First-principles data

r2SCANh predicts that orthorhombic Ti₃Rb₅ON₅ [Ima2, No. 46] has a computed minimum direct band gap of 2.98 eV, a crystal density of 3.78 g cm⁻³ and a ΔE vs. competing phases of 27 meV atom⁻¹.

HSE predicts that tetragonal CaTe₂O₅ [P4₂/nbc, No. 133] has a computed minimum direct band gap of 4.43 eV.

HSE predicts that triclinic Be₂Si₂SbAs₃ [P1, No. 1] has a computed minimum direct band gap of 1.48 eV and a computed band gap in the presence of spin-orbit coupling of 1.32 eV.

HSE predicts that trigonal HfBaSi₃O₉ [P321, No. 150] has a computed minimum direct band gap of 6.38 eV.

HSE predicts that orthorhombic K₂Se [Pnma, No. 62] has a computed minimum direct band gap of 2.86 eV, a crystal density of 2.52 g cm⁻³ and a ΔE vs. competing phases of 26 meV atom⁻¹. Measurements on K2Se (cubic, Fm-3m) find a density of 2.29 g/cm³ (298 K).

HSE gives trigonal Al₃ScTe₆ [P3̄1c, No. 163] a computed minimum direct band gap of 2.19 eV and a computed band gap in the presence of spin-orbit coupling of 1.96 eV.

HSE gives rhombohedral B₂SeS [R3m, No. 160] a computed minimum direct band gap of 4.31 eV, a computed band gap in the presence of spin-orbit coupling of 3.47 eV, a crystal density of 3.21 g cm⁻³ and a ΔE vs. competing phases of 48 meV atom⁻¹.

HSE predicts that trigonal TeSe₃ [P3₁21, No. 152] has a computed minimum direct band gap of 1.31 eV and a computed band gap in the presence of spin-orbit coupling of 0.99 eV.

HSE gives orthorhombic Cd₂Mg₆S₇Cl₂ [Immm, No. 71] a computed minimum direct band gap of 3.35 eV and a computed band gap in the presence of spin-orbit coupling of 3.14 eV.

HSE predicts that tetragonal AlLi₂BS₄ [I4̄, No. 82] has a computed minimum direct band gap of 4.06 eV, a crystal density of 2.16 g cm⁻³ and a ΔE vs. competing phases of 29 meV atom⁻¹.

HSE gives tetragonal BeHgF₄ [I4₁/amd, No. 141] a computed minimum direct band gap of 5.19 eV and a computed band gap in the presence of spin-orbit coupling of 4.93 eV.

HSE gives trigonal Sr₂TeBr₂ [P3̄m1, No. 164] a computed minimum direct band gap of 4.09 eV.

HSE predicts that monoclinic HfSb₂O₇ [C2/c, No. 15] has a computed minimum direct band gap of 3.40 eV and a computed band gap in the presence of spin-orbit coupling of 3.38 eV.

HSE predicts that SrCaPrSbO6 [P-1] (remark: 4f levels left out) has a computed minimum direct band gap of 5.64 eV.

HSE gives orthorhombic Cu₃AgI₄ [Pmn2₁, No. 31] a computed minimum direct band gap of 2.53 eV.

HSE predicts that hexagonal TaNaTe₂ [P6₃/mmc, No. 194] has a computed minimum direct band gap of 1.14 eV and a computed band gap in the presence of spin-orbit coupling of 0.58 eV.